Computed values

We ran CCSD(T)//ωB97X-D3(BJ) on the gas-phase dissociative ionization e⁻ + InH(OtBu) → In(OtBu) + H⁺ + 2 e⁻ (remark: not checked against measurements) and found that its thermochemical threshold energy at 0 K is 14.43 eV.

We ran PBE0-D3(BJ)//ωB97X-D3(BJ) on the gas-phase EI fragmentation GaOCl + e⁻ → [GaCl]⁺ + O + 2e⁻ (remark: not checked against measurements) and found that its thermochemical threshold energy at 0 K is 12.75 eV.

When the gas-phase dissociative electron attachment e⁻ + Hf(O)H → HfH + O⁻ is calculated with ωB97M-V//ωB97X-D3(BJ) (remark: not checked against measurements), the thermochemical threshold energy at 0 K is 6.14 eV.

We ran B2GP-PLYP-D3(BJ)//ωB97X-D3(BJ) on the gas-phase ion-pair formation e⁻ + TaCl(OMe) → TaCl⁻ + OCH3⁺ (rearranged) + e⁻ (remark: not checked against measurements; a ground state's spin is unsure) and found that its thermochemical threshold energy at 0 K is 11.59 eV.

When the gas-phase dissociative electron attachment e⁻ + SrCl2 → SrCl + Cl⁻ is calculated with CCSD(T)//ωB97X-D3(BJ) (remark: not checked against measurements), the thermochemical threshold energy at 0 K is 1.32 eV.

We ran CCSD(T)//ωB97X-D3(BJ) on the gas-phase ion-pair formation e⁻ + InEt2 → InEt⁺ + C2H5⁻ + e⁻ (remark: not checked against measurements) and found that its thermochemical threshold energy at 0 K is 8.11 eV.

When the dissociation of an isolated MoI₄ molecule into MoI₃ and I⁻ upon capture of a free electron is calculated with r2SCAN-D4//ωB97X-D3(BJ) (remark: not checked against measurements), the thermochemical threshold energy at 0 K is -0.53 eV.

We ran r2SCAN-D4//ωB97X-D3(BJ) on the gas-phase ion-pair formation e⁻ + MnMe(CO) → Mn(CO)⁺ + CH3⁻ + e⁻ (remark: not checked against measurements; a structure keeps a stray imaginary mode) and found that its thermochemical threshold energy at 0 K is 9.36 eV.